Computed values

The reaction Mo(CO)6 → MoC6O6(NH2)* (in which the surface's Si-N bond parts, with what it took from the surface in brackets) at a full inhibitor layer of trichloro(propyl)silane (bound by Si(nPr)Cl3 + H* → SiC3H7Cl2* + HCl; 2.6 per nm²) on amorphous Si3N4 with 4.3×10¹⁴ cm⁻² NH2 and 4.3×10¹⁴ cm⁻² NH (1.16 nm² supercell) was studied in HSE06-D3(BJ)//r2SCAN+rVV10 (remark: not checked against measurements; its edge-sharing tetrahedra may be unusually reactive; one patch of a glass that a learned potential made; the slab has a lower form), where its reaction energy to the adsorbed products, relative to the separated reactants equals 1.25 eV.
NiSb3 (space group Im-3) (r2SCAN structure) was studied in PBEsol, where its resistivity–mean free path product, constant-λ approximation equals 17.3 ×10⁻¹⁶ Ω m².
Within PBEsol on HSE06 geometries, the mean line of the regular Hf atoms inside the amorphous HfO2 in a stack of HfO2 on GaN(0001) (remark: one small model of the interface; the frozen core made Hf's shifts 21% too large in test molecules) is found to have an atom-to-atom standard deviation σ of the Hf 4f chemical shift (initial state) of 0.31 eV.
Within HSE06-D3(BJ)//r2SCAN+rVV10, the reaction [C2H5O]* + MoF6 → F* + [C2H5O]MoF5 at a full inhibitor layer of ethanol (bound by EtOH + OH* → C2H5O* + H2O; 5.4 per nm²), less one molecule per cell, on amorphous Al2O3 with 7.2 OH per nm² (1.11 nm² cell) (remark: not checked against measurements; one patch of a glass that a learned potential made; the slab has a lower form) is found to have a reaction energy to the adsorbed products, relative to the separated reactants of -1.71 eV and a reaction energy to the fully separated products, referenced to the separated reactants of -0.82 eV.
Within transition-state theory on HSE06-D3(BJ)//r2SCAN+rVV10 with a ωB97M-V cluster correction, the etch step (*Si)SiCl3 + HCl(g) → *SiH + SiCl4(g) (HCl breaking the last Si-Si back bond; once the site has reacted with 2 HCl) on Si0.5Ge0.5(100)-(2×1) with one Cl per dimer atom (1.22 nm² surface cell) (remark: r2SCAN+rVV10 missed its lab check on barriers; a higher saddle may lie on the way; a lower path may exist; includes the strain of a crowded layer; one random arrangement of the alloy) is found to have a lg(r/s⁻¹) per free surface site at 25 °C, starting from the gas at a pressure of 1 Torr of -30.4, a lg(r/s⁻¹) per free surface site at 250 °C, starting from the gas at a pressure of 1 Torr of -16.1, a lg(r/s⁻¹) per free surface site at 600 °C, starting from the gas at a pressure of 1 Torr of -8.3, a base-10 logarithm of the forward rate constant in s⁻¹ at 25 °C, with the adsorbed state as the initial state of -24.0 and a base-10 logarithm of the forward rate constant in s⁻¹ at 250 °C, with the adsorbed state as the initial state of -8.8.
Within HSE06 on r2SCAN geometries, an O atom (bonded to 2 Ga and 1 Zn at 1.85 to 1.95 Å) (the higher in coupling of 2 such) in amorphous InGaZnO4 (melt-quench model no. 8, without defects) (remark: such values missed their lab check; a learned potential made the glass) is found to have an electric quadrupole coupling constant C_Q of the O-17 nucleus of 5.00 MHz.
rutile TiO2 with 1 Al for Ti and 1 F for O in 8 formula units (lowest arrangement found, (110) film clamped to the lattice of SnO2, space group P1, the ideal rutile cell's axes a ≤ b, single domain at 0 K and fixed strain) was studied in PBEsol (remark: the same calculation in r2SCAN+rVV10 missed its lab check; the cell is polar, so this may be a frozen ferroelectric's response; undoped rutile TiO2 comes out much too soft), where its orientationally averaged static dielectric constant equals 49.7, its zero-frequency dielectric constant for E ⊥ film plane equals 38.7, its total (electronic + ionic) dielectric constant along a equals 57.2, its total (electronic + ionic) dielectric constant along b equals 52.7 and its static dielectric constant along c equals 39.1.
Within r2SCAN, substitutional Fe on the Al site (Fe_Al) in ruthenium aluminide (space group Pm-3m) (remark: not checked against measurements) is found to have a dissolution energy of Fe with elemental bulk Fe and Al as reference states of 1.28 eV.
adsorbed CH3CH on the Si-terminated (011) facet of PtSi (axes chosen so that b < a < c) was studied in rev-vdW-DF2 (remark: this method missed its lab check), where its formation energy w.r.t. CH4(g) + H2(g) equals 1.48 eV.
Within ωB97M-V//ωB97X-D3(BJ), gas-phase W–F bond cleavage in WF⁻ yielding W⁻ + F (remark: not checked against measurements) is found to have a ΔE_diss(0 K) of 5.76 eV.
CH3CHCHCH2* dissociation to CH2CHCHCH2* + H* at the (0001) surface of ruthenium was studied in r2SCAN+rVV10//rev-vdW-DF2 (remark: the same calculation in rev-vdW-DF2 missed its lab check), where its ETS − EIS, with the adsorbed reactant as initial state equals 0.21 eV.
Within rev-vdW-DF2, Zr3Al (space group Pm-3m) is found to have an ω_max (no LO–TO splitting) of 256 1/cm, a ZPE of 0.030 eV atom⁻¹ and a S_vib at 298 K per mole of formula units of 133.1 J/(mol K).